Within r²SCAN+rVV10, the molybdenum interstitial in clausthalite (lead selenide) is found to have a d_min(Mo–Se), q = +4 of 2.47 Å, a d_min(Mo–Se), q = +3 of 2.55 Å and a d_min(Mo–Se), q = +2 of 2.58 Å.